Computed values

crystal  system  theory  remark  result
amorphous In-Ga-Zn oxide (In:Ga:Zn = 1:1:2)  Zn atom (bonded to 4 O; 2.82 Å from the defect) at interstitial H (charge -1; as H on metal; nearest metals Ga at 1.7 Å, In at 1.9 Å, Zn at 2.8 Å, Zn at 2.9 Å and Zn at 3.2 Å)  HSE06 on r2SCAN geometries  such values missed their lab check; a learned potential made the glass; usually not the lowest form at this charge  quadrupole coupling C_Q of ⁶⁷Zn -18.9 MHz
gallium zinc oxide (amorphous, 1 Ga per 2 Zn)  Zn atom (neighbours O at 1.95, 2.00 and 2.32 Å; H at 1.56 Å; nearest metal Zn at 2.77 Å; 1.56 Å from the defect) at an O vacancy holding one H (charge -1; as H on metal; the missing O was bonded to 1 Ga and 2 Zn; nearest metals Zn at 1.5 Å, Ga at 1.6 Å, Zn at 1.9 Å, Ga at 3.2 Å and Zn at 3.2 Å)  HSE06 on r2SCAN geometries  such values missed their lab check; a learned potential made the glass; metals trap two of the electrons, and in HSE06 such forms are almost never as stable as charge +1; the sign means little, as η is near 1  quadrupole coupling C_Q of ⁶⁷Zn -36.5 MHz; field-gradient asymmetry η 0.99
amorphous Ga-Zn oxide (Ga:Zn = 1:5)  Zn atom (bonded to 4 O at 1.87 to 2.17 Å), defect-free, quenched sample 6  r²SCAN  such values missed their lab check; a learned potential made the glass  quadrupole coupling C_Q of ⁶⁷Zn 35.4 MHz; field-gradient asymmetry η 0.69
amorphous 1:1:4 indium-gallium-zinc oxide  Zn atom (bonded to 4 O at 1.92 to 2.17 Å), undefected host, quenched structure no. 5  HSE06 on r2SCAN geometries  such values missed their lab check; a learned potential made the glass  quadrupole coupling C_Q of ⁶⁷Zn 32.6 MHz
amorphous 2:1:2 indium-gallium-zinc oxide  Zn atom (bonded to 4 O; 3.93 Å from the defect) at interstitial H (charge -1; as a hydroxyl; nearest metals In at 2.7 Å, Zn at 2.7 Å, Zn at 2.7 Å, Ga at 2.9 Å and Zn at 3.0 Å)  LAK on r2SCAN geometries  such values missed their lab check; a learned potential made the glass; metals trap two of the electrons, and in HSE06 such forms are almost never as stable as charge +1; includes a lasting rearrangement of the glass  quadrupole coupling C_Q of ⁶⁷Zn -26.1 MHz
indium zinc oxide (amorphous, 1 In per 5 Zn)  Zn atom (bonded to 5 O; 3.75 Å from the defect) at an O vacancy (charge 0; the missing O was bonded to 1 In and 3 Zn; nearest metals Zn at 1.7 Å, Zn at 1.9 Å, Zn at 2.0 Å, In at 2.6 Å and Zn at 3.1 Å)  LAK on r2SCAN geometries  such values missed their lab check; a learned potential made the glass; it may ionize in a larger cell  quadrupole coupling C_Q of ⁶⁷Zn -21.5 MHz
indium zinc oxide (amorphous, 1 In per 3 Zn)  Zn atom (bonded to 4 O; 3.95 Å from the defect) at an O vacancy holding one H (charge +1; as H on metal; the missing O was bonded to 3 In and 1 Zn; nearest metals In at 2.0 Å, In at 2.3 Å, Zn at 2.6 Å, In at 2.7 Å and In at 3.6 Å)  LAK on r2SCAN geometries  such values missed their lab check; a learned potential made the glass  quadrupole coupling C_Q of ⁶⁷Zn 26.8 MHz
amorphous 3:2:1 indium-gallium-zinc oxide  Zn atom (bonded to 5 O; 3.16 Å from the defect) at interstitial H (charge +1; as a hydroxyl; nearest metals Ga at 2.5 Å, In at 2.6 Å, In at 2.7 Å, In at 2.8 Å and In at 2.8 Å)  HSE06 on r2SCAN geometries  such values missed their lab check; a learned potential made the glass; the sign means little, as η is near 1  quadrupole coupling C_Q of ⁶⁷Zn -14.5 MHz